{"compound": "tetragonal Cu2InMnSe4", "space_group": "I-42m, #121", "method": "r2SCAN meta-GGA", "density of states within about 0.4 eV of the Fermi level [states/eV per atom]": 0.397, "spin polarisation near the Fermi level [%]": 60.11, "largest spin moment on one atom [μB]": 4.236}